[r²SCAN] amorphous InGaZnO4 of low density (5.24 g/cm³), Ga atom (neighbours O at 1.82, 1.86 and 1.94 Å; nearest metal Zn at 2.83 Å; 1.87 Å from the defect) with the most spin in its sphere at an O vacancy (charge +1; the missing O was bonded to 1 Ga and 2 Zn; nearest metals Ga at 1.9 Å, Zn at 2.3 Å, Zn at 2.3 Å, Zn at 3.1 Å and In at 3.7 Å) (remark: a learned potential made the glass; this form is never the stable one in HSE06): local s spin magnetization inside the PAW sphere = 0.142 electrons, α minus β p-electron population in the atom's PAW sphere = 0.117 electrons, local d spin magnetization in the PAW sphere = 0.003 electrons
[rev-vdW-DF2] decomposition of adsorbed Ta(NH3)F2 to adsorbed Ta(NH3)F and adsorbed F on the nitrogen-terminated (10-11) face of ε-TaN: Ta-F bond length in the transition state (breaking bond) = 2.69 Å, magnitude of the TS imaginary frequency with the slab atoms held fixed = 96 1/cm, net atomic Bader charges summed over the adsorbate in the transition state = 0.33 e, zero-point vibrational energy correction to the forward reaction barrier = -0.02 eV
[HSE06 on r2SCAN geometries] a-InGaO (In:Ga = 1:5), Ga atom (bonded to 4 O at 1.84 to 1.89 Å) (the lower in coupling of 2 such), defect-free quenched configuration #1 (remark: such values missed their lab check; a learned potential made the glass): NQCC C_Q for Ga-71 = -3.6 MHz
[rev-vdW-DF2] S_Si in TaSi2(10-12) (Si termination, depth 1.9 Å): height of the sulfur atom over the uppermost atoms of the pristine surface = -1.70 Å, off-site displacement of S = 0.23 Å, distance between S and the closest Ta atom = 2.47 Å, distance between S and the closest Si atom = 2.53 Å, Bader charge of the sulfur atom = -1.05 e, largest atomic displacement in the host lattice = 0.37 Å
[r²SCAN] a-InZnO (In:Zn = 5:1), O atom (bonded to 3 In and 1 Zn; 3.53 Å from the defect) at interstitial H (charge +1; as a hydroxyl; nearest metals Zn at 2.6 Å, In at 2.7 Å, Zn at 2.8 Å, In at 2.9 Å and In at 3.2 Å) (remark: such values missed their lab check; a learned potential made the glass): electric quadrupole coupling constant C_Q of the O-17 nucleus = 5.01 MHz, quadrupole asymmetry parameter η = 0.40
[r2SCAN ΔSCF on HSE06 geometries] SiO2 film on the Si(001) substrate in model 2, Si atom (bonded to 1 F at 1.60 Å, 1 O at 1.64 Å and 2 Si at 2.35 to 2.37 Å; bonded to the added F; 2.7 Å into the Si from the interface) at a regular Si-Si bond with added 2 F (charge 0; 1.1 Å into the Si from the interface) in a stack (remark: atoms' shifts narrowly missed their lab check; one small model of the interface; the frozen core made Si's shifts 12% too large in test molecules): Si 2p BE shift (zero at the mean line inside defect-free Si) = 2.03 eV
[DD-RSH-CAM] cubic gallium monophosphide, B_Ga defect: shortest B–P separation, defect charge 0 = 2.08 Å, boron displacement from the lattice site in the 0 charge state = 0.03 Å
[ωB97M-V//ωB97X-D3(BJ)] gas-phase dissociation InBr3(OMe2) → InBr2(OMe2) + Br (remark: not checked against measurements): bond cleavage energy at 0 K = 3.37 eV
[HSE06 on r2SCAN geometries] a-InZnO (In:Zn = 1:3), O atom (bonded to 1 In and 2 Zn at 1.89 to 2.12 Å), defect-free quenched configuration #4 (remark: such values missed their lab check; a learned potential made the glass): electric quadrupole coupling constant C_Q of the O-17 nucleus = -3.89 MHz
[HSE06-D3(BJ)//r2SCAN+rVV10] clean β-Ga2O3(010), reaction GaCl3* + NH3(g) → GaCl3(NH3)* at a top Ga atom (originally bonded to 3 O), simulation cell with a 1.37 nm² cross-section parallel to the surface (remark: not checked against measurements; a state may be metastable; the surface is metastable, as it has a lower form): reaction energy of the ligand's uptake = -0.83 eV
[PBEsol on HSE06 geometries] monoclinic hafnium(IV) oxide, Mg_Hf-V_O complex, charge -1, spin 1/2, on the O site with 3 Hf at a mean 2.08 Å, about C1 symmetry, nucleus: Hf with 6 O at 2.04 to 2.23 Å, 3.39 Å from the atom with the most spin (remark: hardly checked against measurements for such a metal; the orbital term is left out, and may be large; the isotropic part lacks core polarization): isotropic component of the ¹⁷⁷Hf hyperfine tensor = 131 MHz, dipolar ¹⁷⁷Hf hyperfine coupling constant T (A∥ = a_iso + 2T) = 10.8 MHz
[scalar-relativistic Hartree-Fock] Cl–Rh pair (neutral atoms, isolated), state: lowest found, energy reference: free atoms (remark: not checked against measurements): interaction energy at a separation of 0.25 Å = 8201.2 eV, interaction energy at a separation of 0.3 Å = 5442.2 eV, interaction energy at a separation of 0.35 Å = 3781.2 eV, interaction energy at a separation of 0.4 Å = 2632.2 eV, interaction energy at a separation of 0.45 Å = 1883.5 eV, interaction energy at a separation of 0.5 Å = 1386.0 eV
[ωB97M(2)//PBE0-D3(BJ)] gas-phase reaction Al(NEtMe)3 → Al(NHMe)(NEtMe)2 + C2H4 (remark: not checked against measurements): enthalpy of reaction at 298 K = 78.3 kJ mol⁻¹
[HSE06 on r2SCAN+rVV10 geometries] polar orthorhombic (Pca21) Hf0.5Zr0.5O2 with Ti on 6.25% of the cation sites, (111) film at +3% biaxial strain, one quasi-random Hf15Zr15Ti2O64 cell, uniform polarization reversal with the polar and spacer layers swapping roles (remark: not checked against measurements; may be too low, as this method's own top may lie elsewhere; another path to the same state is lower): barrier height for polarization switching = 0.3 meV per formula unit
[B2GP-PLYP-D3(BJ)//ωB97X-D3(BJ)] the gas-phase dissociative electron attachment e⁻ + ZnCl(dmae) → Zn(dmae) + Cl⁻, dmae: 2-dimethylaminoethoxo (remark: not checked against measurements): thermochemical reaction threshold ΔE(0 K) = 1.16 eV
[PBEsol on r2SCAN+rVV10 geometries] perovskite SrHfO3:Y,F (1 Y_Hf + 1 F_O per 8 f.u.), lowest-energy configuration found, zero stress, space group P1, pseudocubic axes with a ≤ b ≤ c (remark: this method missed its lab check): electronic dielectric constant along a = 4.24, high-frequency dielectric constant along b = 4.33, high-frequency dielectric constant along c = 4.33